First-principles data

| formula | space group | case | functional | remark | result |
|---|---|---|---|---|---|
| HfO2 (hafnium dioxide) | Pca2_1 | W-for-Hf substitution, charge 0, spin 1, about C1 symmetry, nucleus: Hf with 7 O at 2.04 to 2.25 Å, 3.51 Å from the atom with the most spin | DD-PBE0 on HSE06 geometries | the electron may be partly the host's own | net spin on the atom (in its Voronoi cell) 0.003 electrons |
| 4H-carborundum | - | O–Al complex (O_C–Al_Si), 4H polytype, charge 0, spin 1/2, on the hexagonal site of C and the quasi-cubic site of Si, about C1 symmetry, nucleus: C with 4 Si at 1.87 to 1.89 Å, 4.6 Å from the atom with the most spin | r2SCAN on HSE06 geometries | - | net spin on the atom (in its Voronoi cell) 0.018 electrons |
| diamond cubic Si | Fd-3m | Au on Si's site next to Sn on Si's site, charge +1, spin 1, about C3v symmetry, nucleus: Si with 3 Si at 2.34 to 2.36 Å and 1 Au at 2.42 Å, 2.42 Å from the atom with the most spin, mean of 3 alike | DD-PBE0 on HSE06 geometries | the ground state is unsure | net spin on the atom (in its Voronoi cell) 0.225 electrons |
| alpha-aluminium oxide | - | C–C complex (C_O–C_O), charge +1, spin 1/2, about C1 symmetry, nucleus: Al with 5 O at 1.86 to 1.97 Å and 1 C at 2.04 Å, 2.78 Å from the atom with the most spin | r2SCAN on HSE06 geometries | - | net spin on the atom (in its Voronoi cell) 0.046 electrons |
| wurtzite aluminium nitride | - | Y–B complex (Y_Al–B_Al), charge +1, spin 1/2, about Cs symmetry, nucleus: Y with 5 N at 2.15 to 2.96 Å, part of the defect, 2.96 Å from the atom with the most spin | PBEsol on HSE06 geometries | - | net spin on the atom (in its Voronoi cell) 0.001 electrons |
| zinc-blende GaP | F-43m | Nb on Ga's site, charge +1, spin 1/2, about D2d symmetry, nucleus: Ga with 4 P at 2.36 Å, 7.72 Å from the atom with the most spin, mean of 8 alike | DFT-HSE06 | - | net spin on the atom (in its Voronoi cell) 0.001 electrons |
| monoclinic zirconium oxide | P2_1/c | Mg–Hf complex (Mg_Zr–Hf_Zr), charge -1, spin 1/2, about C1 symmetry, nucleus: O with 1 Hf at 2.05 Å and 2 Zr at 2.08 to 2.21 Å, 2.68 Å from the atom with the most spin | r2SCAN on HSE06 geometries | this charge is never the stable one | net spin on the atom (in its Voronoi cell) 0.071 electrons |
| diamond (carbon) | - | substitutional Cd atom, charge +1, spin 3/2, about Td symmetry, nucleus: C with 4 C at 1.52 to 1.54 Å, 3.66 Å from the atom with the most spin, mean of 12 alike | r2SCAN on HSE06 geometries | - | net spin on the atom (in its Voronoi cell) 0.011 electrons |
| HfSiO4 (hafnium(IV) silicate) | I4_1/amd | La–La complex (La_Hf–La_Hf), charge 0, spin 1, about C1 symmetry, nucleus: Si with 4 O at 1.59 to 1.65 Å, 1.65 Å from the atom with the most spin | DD-PBE0 on HSE06 geometries | the defect's images may have set the spin's place | net spin on the atom (in its Voronoi cell) -0.009 electrons |
| hexagonal La2O3 | P-3m1 | Hf on La's site next to a vacancy of La, charge -1, spin 1/2, about C1 symmetry, nucleus: Hf with 6 O at 2.07 to 2.15 Å, part of the defect, 3.37 Å from the atom with the most spin | DFT-HSE06 | this charge is never the stable one; not fully relaxed | net spin on the atom (in its Voronoi cell) -0.007 electrons; net d spin on the atom (in its PAW sphere) -0.006 electrons |
| ordered Hf0.5Zr0.5O2 | Pc | vacancy–Sr complex (v_O–Sr_Hf), polar orthorhombic phase, Hf and Zr in alternate (001) planes, charge -1, spin 1/2, on the O site with 2 Hf and 1 Zr at a mean 2.11 Å, about C1 symmetry, nucleus: Sr with 7 O at 2.33 to 2.89 Å, part of the defect, 3.67 Å from the atom with the most spin | PBEsol on HSE06 geometries | - | net spin on the atom (in its Voronoi cell) 0.150 electrons |
| ZB indium monophosphide | - | H–B complex (H_i–B_In), charge 0, spin 1/2, about C3v symmetry, nucleus: In with 4 P at 2.54 to 2.55 Å, 2.54 Å from the atom with the most spin, mean of 3 alike | DD-PBE0 on HSE06 geometries | this charge is never the stable one | net spin on the atom (in its Voronoi cell) 0.008 electrons |
| zinc blende gallium monoarsenide | - | vacancy–B complex (v_As–B_Ga), charge 0, spin 1/2, about Cs symmetry, nucleus: Ga with 4 As at 2.45 to 2.47 Å, 3.63 Å from the atom with the most spin, mean of 3 alike | DFT-HSE06 | this charge is never the stable one | net spin on the atom (in its Voronoi cell) 0.041 electrons; net s spin on the atom (in its PAW sphere) 0.021 electrons; net p spin on the atom (in its PAW sphere) 0.016 electrons; net d spin on the atom (in its PAW sphere) 0.003 electrons |
| cubic Y2O3 | Ia-3 | Bi on Y's site, charge +1, spin 1/2, on the Y site with 6 O at a mean 2.28 Å, about S6 symmetry, nucleus: Y with 6 O at 2.22 to 2.37 Å, 3.55 Å from the atom with the most spin, mean of 6 alike | DFT-HSE06 | this charge is never the stable one | net spin on the atom (in its Voronoi cell) 0.002 electrons; net p spin on the atom (in its PAW sphere) -0.001 electrons; net d spin on the atom (in its PAW sphere) 0.001 electrons; net f spin on the atom (in its PAW sphere) 0.001 electrons |
| rutile tin(IV) oxide | P4_2/mnm | In-for-Sn substitution, charge 0, spin 1/2, about Cs symmetry, nucleus: Sn with 6 O at 2.04 to 2.07 Å, 4.74 Å from the atom with the most spin | DFT-HSE06 | - | net spin on the atom (in its Voronoi cell) 0.000 electrons |
| rutile titanium(IV) oxide | - | Pd-for-Ti substitution, charge +2, spin 1, about Cs symmetry, nucleus: Ti with 6 O at 1.81 to 2.14 Å, 2.14 Å from the atom with the most spin | DFT-HSE06 | a lower, rearranged state exists | net spin on the atom (in its Voronoi cell) -0.034 electrons; net s spin on the atom (in its PAW sphere) -0.002 electrons; net p spin on the atom (in its PAW sphere) -0.005 electrons; net d spin on the atom (in its PAW sphere) -0.031 electrons |
| wurtzite gallium mononitride | - | Mn–B complex (Mn_Ga–B_Ga), charge +1, spin 3/2, about C1 symmetry, nucleus: Mn with 4 N at 1.87 to 1.94 Å, part of the defect and with the most spin | PBEsol on HSE06 geometries | - | net spin on the atom (in its Voronoi cell) 2.733 electrons |
| zinc blende Si0.5Ge0.5 | - | Zn interstitial defect, an ordered alloy, charge +1, spin 1/2, about Td symmetry, nucleus: Si with 4 Ge at 2.41 to 2.47 Å and 1 Zn at 2.50 Å, 2.5 Å from the atom with the most spin, mean of 4 alike | PBEsol on HSE06 geometries | another electronic state than HSE06's; not a gapped ground state in this method | net spin on the atom (in its Voronoi cell) 0.004 electrons |
| diamond-cubic germanium | Fd-3m | F–vacancy complex (F_i–v_Ge), at the measured lattice, charge 0, spin 1/2, about Cs symmetry, nucleus: Ge with 4 Ge at 2.43 to 2.45 Å, 2.43 Å from the atom with the most spin | r2SCAN on HSE06 geometries | sensitive to the k-mesh | net spin on the atom (in its Voronoi cell) 0.051 electrons |